DFT results

When a sheet of HfTiS2Se2 (+1.5% uniaxial strain along a shortest lattice vector) is calculated with SCAN, the ionization potential is 5.89 eV. When a sheet of Ga4TeSeS2 (+2% biaxial strain in its plane) is calculated with PBEsol (remark: doubtful), the ionization potential is 5.86 eV. We ran LDA on a sheet of GeSb2SeTe3 (-1.5% biaxial strain in its plane) (remark: doubtful) and found that its ionization potential is 5.07 eV. We ran HSE06 on a sheet of InOCl and found that its ionization potential is 8.73 eV. When a sheet of cobalt dichloride (+1% uniaxial strain along a shortest lattice vector) is calculated with PBE, the ionization potential is 6.28 eV. When a sheet of ZrTiSeS3O2 (+1% biaxial strain in its plane) is calculated with HSE06 (remark: doubtful), the ionization potential is 5.90 eV. We ran PBEsol on a sheet of ScSb3Se2Te4 (+1.2% uniaxial strain in its plane, at right angles to a shortest lattice vector) (remark: doubtful) and found that its ionization potential is 4.93 eV. When a sheet of antimony tritelluride is calculated with HSEsol, the ionization potential is 5.39 eV. When a sheet of Ge2SeTe (+2% biaxial strain in its plane) is calculated with LDA, the ionization potential is 4.77 eV. We ran HSEsol on a sheet of MoSTe (remark: doubtful: the step to a band edge, which was taken from another method's bands, may not hold here) and found that its ionization potential is 5.56 eV. We ran SCAN on a sheet of Mo2S3Se (-0.75% uniaxial strain along a shortest lattice vector) (remark: doubtful) and found that its ionization potential is 5.79 eV. We ran PBE0@PBE on a sheet of Zn2NCl (remark: doubtful) and found that its ionization potential is 5.44 eV. We ran PBE+rVV10L on a sheet of GeScSbTe4 (remark: doubtful) and found that its ionization potential is 5.74 eV. When a sheet of In6Te3SeS2 is calculated with HSE06@PBE (remark: doubtful), the ionization potential is 6.00 eV. We ran WC on a sheet of PtSn2S6 and found that its ionization potential is 6.35 eV. We ran rev-vdW-DF2 on a sheet of CNH6F (remark: doubtful) and found that its ionization potential is 7.69 eV. We ran PBE on a sheet of platinum(IV) sulfide (on the lattice of PtSe2) and found that its ionization potential is 6.22 eV. We ran HSE06@PBE on a sheet of molybdenum(IV) telluride and found that its ionization potential is 4.94 eV. When a sheet of InGaTe2 is calculated with LDA (remark: doubtful), the ionization potential is 5.48 eV. When a sheet of PbBi2Se4 (+1% uniaxial strain in its plane, at right angles to a shortest lattice vector) is calculated with PBE, the ionization potential is 5.96 eV. We ran LDA on a sheet of Bi2Te3 and found that its ionization potential is 5.57 eV. When a sheet of thallous selenide is calculated with PBEsol, the ionization potential is 4.35 eV. When a sheet of GaAlO3 is calculated with PBEsol (remark: doubtful), the ionization potential is 8.49 eV. We ran r²SCAN on a sheet of GST-124 and found that its ionization potential is 4.89 eV. We ran PBEsol on a sheet of Zr2S3Se and found that its ionization potential is 6.64 eV. When a sheet of cadmium(II) iodide is calculated with PBEsol, the ionization potential is 6.29 eV. When a sheet of WSSe (+4% uniaxial strain along a shortest lattice vector, other dimensions held) is calculated with WC, the ionization potential is 5.36 eV. We ran HSE06@PBE on a sheet of W2SeTe3 (remark: doubtful) and found that its ionization potential is 4.77 eV. When a sheet of BiAsSTe2 (on the lattice of BiSbSTe2) is calculated with LDA (remark: doubtful), the ionization potential is 5.55 eV. When a sheet of Mo2SSe3 (-0.8% biaxial strain in its plane) is calculated with HSE06@PBE (remark: doubtful), the ionization potential is 5.69 eV. We ran r²SCAN on a sheet of W2Se3S (+2.4% biaxial strain in its plane) (remark: doubtful) and found that its ionization potential is 5.29 eV. When a sheet of boron monoarsenide is calculated with PBE, the ionization potential is 4.88 eV.